Computed values

Ta(NH)Br5 adsorbed on N-terminated ε-TaN(10-11) by optB88-vdW//rev-vdW-DF2 (remark: the same calculation in rev-vdW-DF2 missed its lab check; some starts fell apart, so it may be short-lived) → formation energy referenced to solid Ta and gas-phase HBr, NH3 and H2 -9.13 eV
hydroxylated monoclinic HfO2(-111), with 2.3 terminal OH and 2.3 bridging OH per nm², surface O atom (bonded to 2 Hf, and to Zn of the adsorbate; 0.7 Å below the adsorbate-free surface's top heavy atom) beside the adsorbed product of the step O-H* + ZnEt2 → O-ZnEt* + C2H6, coverage 0.76 per nm² by r2SCAN+rVV10 (remark: the product may have lower forms) → shortest O-Hf bond distance 2.06 Å, length of the longest oxygen–hafnium bond 2.10 Å, length of the O-Zn bond to the adsorbed species 1.88 Å
pseudomorphic Pd film on Nb(100) by r2SCAN+rVV10 → pseudomorphic strain of the layer relative to its own face-centred cubic (100) plane (positive when stretched) 19.7 %, equi-biaxial in-plane strain referenced to volume-matched bcc (100) (positive = tensile) 6.7 %
zinc-blende SiGe, silicon–germanium divacancy (Vac_{Si}–Vac_{Ge}), an ordered alloy, charge +1, spin 1/2, about Cs symmetry, nucleus: Si with 4 Ge at 2.40 to 2.41 Å, 3.92 Å from the atom with the most spin by DD-PBE0 on HSE06 geometries → Voronoi spin population of the atom 0.034 electrons
SiHCl3* → SiHCl2* + Cl* on Co/Si-terminated CoSi2(110) by harmonic transition-state theory on RPBE//rev-vdW-DF2 (remark: it probably has a faster way to split; the reactant is unbound in this method, so this means little) → log₁₀ of the forward rate constant k_f (s⁻¹) at 200 °C 5.2, log₁₀ of the forward rate constant k_f (s⁻¹) at 300 °C 6.4, log₁₀ of the forward rate constant k_f (s⁻¹) at 400 °C 7.2
low-cristobalite SiO2 (101) facet terminated by single silanols at 4.9/nm², surface O atom (bonded to H and Si, and to Mg of the adsorbate; 0.2 Å above the adsorbate-free surface's top heavy atom) beside intact adsorbed MgCp2, surface coverage 0.61 nm⁻² by r2SCAN on r2SCAN+rVV10 geometries (remark: partly dissociated, with a bond stretched by over 18%) → ground-state Bader charge of O -1.53 e, final-state Bader charge of O, including the core-hole charge -0.94 e
gas-phase reaction Ti(NMe2)3(OMe) → Ti(NMe2)3 + OMe by a collision-limit estimate on r2SCAN-D4//PBE0-D3(BJ) (remark: not checked against measurements) → log10 of the upper limit to the high-pressure-limit rate constant (s⁻¹) at 200 °C -29.6, log10 of the upper limit to the high-pressure-limit rate constant (s⁻¹) at 300 °C -21.3, log10 of the upper limit to the high-pressure-limit rate constant (s⁻¹) at 400 °C -15.4
the aqueous cleavage of the Si-O bond of Si(OSiH3)2(OCH3)-OSiH3 (a cluster model of SiO2) by HF with H3O⁺, 3 further explicit waters, etchant at 1 mol/L, its parts already together, associative path by ωB97M-V/SMD//B3LYP-D4 (remark: this method missed its lab check) → relative electronic energy of the pre-reactive complex (separated reactants set to zero) -40.0 kJ/mol, ΔE_elec of TS1 (Si–F formation, 3 H transfers) vs. separated reactants -8.6 kJ/mol, electronic energy of intermediate 1 (adduct) referenced to the infinitely separated reactants -58.6 kJ/mol, electronic energy of the second saddle point (2 H transferred) relative to the separated-reactant asymptote -25.9 kJ/mol, E_elec rel. to isolated reactants (2nd intermediate, adduct) -40.1 kJ/mol, E_elec(TS3, Si–O cleavage) − ΣE_elec(isolated reactants) -39.4 kJ/mol
SiH2(NHtBu)2 adsorbed on TiN(111), with a full layer of O in the places of the next N, and H on one O in three, adsorbed as the whole molecule, 0.62 per square nanometre by r2SCAN+rVV10 (remark: not checked against measurements; an idealized termination) → E_ad (negative values indicate attraction to the surface) -1.28 eV
O3/amorphous InGaZnO4 adsorption system with a bare substrate, adsorbed as the whole molecule, 0.86 per square nanometre by r2SCAN+rVV10 (remark: the gap nearly closes, so it's sensitive to the cell and method; one small patch, and a learned potential made the glass) → deformation energy of the substrate 0.49 eV, adsorbate contribution to the deformation energy 0.16 eV, adsorbate-surface interaction energy relative to the deformed fragments -1.67 eV, ΔE_c,nl on adsorption (nonlocal dispersion term) -0.17 eV, change in vibrational zero-point energy (ZPE) due to adsorption 0.03 eV, ω_max of the adsorbate (harmonic) 1033 1/cm
W((CH3)3CN)2(N(CH3)2) adsorbed on Si-terminated tetragonal WSi2(112) by rev-vdW-DF2 → nearest-neighbour W_ads–Si_surf distance 2.58 Å, shortest tungsten-tungsten bond from adsorbate to surface 3.37 Å, nearest-neighbour N_ads–Si_surf distance 1.77 Å, largest C-C bond length inside the adsorbate 1.54 Å, longest intra-adsorbate W-N bond length 2.27 Å, longest intra-adsorbate C-N bond length 1.50 Å
amorphous In-Zn-O with In:Zn = 2:1, O atom (bonded to 3 In and 1 Zn; 3.80 Å from the defect) at interstitial H (charge -1; as H on metal; nearest metals In at 1.8 Å, In at 2.1 Å, In at 2.7 Å, Zn at 3.1 Å and Zn at 3.4 Å) by HSE06 on r2SCAN geometries (remark: such values missed their lab check; a learned potential made the glass; usually not the lowest form at this charge) → oxygen-17 quadrupolar coupling C_Q -4.09 MHz
GaN (gallium nitride), vacancy–fluorine complex (Vac_{Ga}–F_{N}), charge +1, spin 1, about Cs symmetry, nucleus: Ga with 4 N at 1.93 to 1.94 Å, 1.93 Å from the atom with the most spin, mean of 2 alike by DD-PBE0 on HSE06 geometries (remark: the ground state is unsure) → e²qQ/h for ⁶⁹Ga 6.53 MHz, Voronoi spin population of the atom 0.000 electrons
gaseous FeF(CO)2, name: dicarbonylfluoroiron by binary-encounter-Bethe (BEB) theory on Hartree-Fock orbitals with an ωB97M-V threshold (remark: not checked against measurements; Hartree-Fock's electronic state may differ from DFT's; a ground state's spin is unsure) → total electron-impact ionization cross section at 70 eV 8.18 Å², total electron-impact ionization cross section at 100 eV 8.68 Å², total electron-impact ionization cross section at 200 eV 7.91 Å², total electron-impact ionization cross section at 500 eV 5.25 Å², total electron-impact ionization cross section at 1000 eV 3.36 Å²
monoclinic zirconia (space group P2_1/c, monoclinic), ruthenium incorporated on the zirconium sublattice by r2SCAN → net atomic charge of Ru from Bader analysis, defect charge state -2 1.21 e, net atomic charge of Ru from Bader analysis, defect charge state -4 0.49 e
a-Al2O3 (7.2 OH/nm²), butanal adsorbed, 10 Pa gas pressure, 1.11 nm² cell by transition-state theory on optB88-vdW//r2SCAN+rVV10 (remark: not checked against measurements; includes a surface proton's move; one patch of a glass that a learned potential made; the slab has a lower form) → log₁₀ of the equilibrium fractional surface coverage of the undissociated molecule at 250 °C, reactions excluded -3.3
otherwise clean GaN(10-10), reaction CH3* + H* → CH4(g) (recombinative desorption) at two bonded surface atoms (Al-CH3 and N-H), 1.32 nm² cell by HSE06-D3(BJ)//r2SCAN+rVV10 (remark: r2SCAN+rVV10 missed its lab check on barriers) → activation energy 1.97 eV
AlAs (aluminum arsenide), interstitial potassium, at the chemical-potential limit giving the lowest formation energy, Δμ(K) = -0.69 eV (elemental reference) by r2SCAN with HSE06 band edges (remark: a lower state may be missing; not checked against measurements) → E_form at the VBM (q = +1) 2.34 eV, defect formation enthalpy with the Fermi energy at midgap 3.39 eV
reaction Ru(hfac)2(CO)2* → Ru(hfac)2(CO)* + CO* on Ru(0001), hfac: hexafluoroacetylacetonate by harmonic transition-state theory on r2SCAN+rVV10//rev-vdW-DF2 (remark: the same calculation in rev-vdW-DF2 missed its lab check on barriers) → log₁₀ of the forward rate constant k_f (s⁻¹) at 200 °C 7.6, log₁₀ of the forward rate constant k_f (s⁻¹) at 300 °C 8.6, log₁₀ of the forward rate constant k_f (s⁻¹) at 400 °C 9.3, log10 k_b (s⁻¹ per site, unit coverages) at 300 °C -7.7, log10 γ at 300 °C, γ = reaction probability per gas-surface collision 0.0
gas-phase reaction ZrCl3(OEt) → ZrHCl3 + MeCHO by transition-state theory on ωB97M(2)//PBE0-D3(BJ) (remark: not checked against measurements; the saddle lies below the separated products) → log10 k_uni (s⁻¹) in the high-pressure limit at 200 °C -11.8, log10 k_uni (s⁻¹) in the high-pressure limit at 300 °C -6.6, log10 k_uni (s⁻¹) in the high-pressure limit at 400 °C -3.6
anion-substituted WZ Al0.75Sc0.25N ([As] = 2.08% of anions), zero stress, single Al36Sc12N47As SQS, monodomain state by r2SCAN+rVV10 (remark: this method missed its lab check) → piezoelectric modulus d33 13.5 pm/V, piezoelectric modulus d31 -5.0 pm/V, piezoelectric modulus d15 -2.5 pm/V, effective thin-film piezoelectric constant d33,f, clamped in plane, along c 8.59 pm/V
a (100) superlattice of rutile TiO2 and SnO2, 2 and 2 cation planes in turn, stress-free, space group Pc, the ideal rutile cell's axes by PBEsol (remark: the same calculation in PBEsol on the r2SCAN+rVV10 structure missed its lab check) → a-axis high-frequency permittivity ε_∞ 5.32, clamped-ion permittivity along the b axis 5.53, optical permittivity ε_∞ along c 6.00
SiH4 adsorbed on Si-terminated Mo5Si3(110) by rev-vdW-DF2 (remark: this method missed its lab check; some starts fell apart, so it may be short-lived) → adsorption energy, with more negative values meaning stronger binding -1.12 eV
polar o-phase (Pca21) Hf0.5Zr0.5O2 (001) film with 6 layers of metal ions and vacuum on both sides, slab with 2 HCl taken up per side in a 26 Å² cell, c as the polar axis, Hf planes alternating with Zr planes, positive/negative faces defined as cut by one-shot HSE06 on r2SCAN+rVV10 orbitals and geometries (remark: not checked against measurements; the film left that phase as it relaxed, and what it became depends on the search; rough, as the bare film leaves this phase) → average adsorption energy E_ads per HCl molecule, referenced to the clean slab (negative if favourable) -1.225 eV
zirconium at the Σ9 (114)[1-10] symmetric tilt grain boundary in bcc molybdenum, 0.84 nm² per solute atom by RPBE (remark: only its sign in r2SCAN was checked against measurements) → ΔW_sep per solute atom (Rice-Wang), solute at the most stable site of either fracture surface, negative for embrittlement 0.34 eV
Al–acac cleavage in Al(N(CH3)2)2(acac)* yielding Al(N(CH3)2)2* + acac* on the Al/Co-terminated CoAl(110) slab, acac: acetylacetonate by harmonic transition-state theory on RPBE//rev-vdW-DF2 → log10 k_b (s⁻¹ per site, unit coverages) at 300 °C 9.2, log10 γ at 300 °C, γ = reaction probability per gas-surface collision -17.1
H atom elimination from H2O upon gas-phase electron capture to leave the OH⁻ anion by ωB97M-V//ωB97X-D3(BJ) (remark: not checked against measurements) → reaction threshold energy from thermochemistry at 0 K 3.29 eV
silicon vacancy on the silicon-terminated (111) face of C54-type TiSi2, ideal cut, with a the shortest axis and c the longest by PBEsol (remark: not checked against measurements; another, rearranged cut of this plane is lower) → 300 °C effective formation energy referred to the bulk crystal at stoichiometry 0.55 eV
brookite TiO2 with 1 Al for Ti and 1 Ta for Ti in 8 formula units, most favorable arrangement found, P1 symmetry, no external stress by r2SCAN+rVV10 (remark: not checked against measurements; the brookite cell's phonons weren't tested) → smallest unit-cell parameter 5.127 Å, middle value of the three lattice constants 5.434 Å, maximum lattice parameter 9.165 Å, volume per f.u. 31.92 Å3, maximum displacement from an ideal lattice site 0.14 Å
Cl-covered Si(110), reaction GeH4(g) + Cl* → GeH3* + HCl(g) (exchange with a surface group; the two bonds swap partners) at a surface Si atom, 1.25 nm² cell by r2SCAN+rVV10 (remark: not checked against measurements; includes the strain of a crowded layer) → pre-reaction adsorption energy, negative when bound -0.16 eV, overall reaction energy, from separated reactants to separated products 0.55 eV, product-complex energy relative to the separated reactants (products adsorbed, not yet desorbed) 2.90 eV
acidic hydrolysis of the SiC or SiCO cluster model SiF3-CH2SiH3 at its Si–C bond by H3O⁺ in the aqueous phase, 3 additional explicit water molecules, 1 M etchant, associative pathway, not the lowest path found by PBE0-D3(BJ)/SMD//B3LYP-D4 (remark: this method missed its lab check; probably too high, as the hydronium must stay beside the bond) → largest free energy barrier at 25 °C measured from the reactants or any preceding minimum 181.1 kJ/mol
interstitial B at the Σ11 (113)[1-10] symmetric tilt grain boundary in L12 Al3Sc, solute concentration per unit boundary area: 1.81 nm⁻² by LAK + Landauer transport (remark: the same calculation in r2SCAN missed its lab check on pure metals' clean boundaries; may not be converged) → added area-specific resistance vs. the undoped boundary -0.26 fΩ m², specific resistance 1.51 fΩ m², mean electron reflection probability 46.3 %, Landauer conductance per unit area 0.3065 ×10¹⁵ S/m²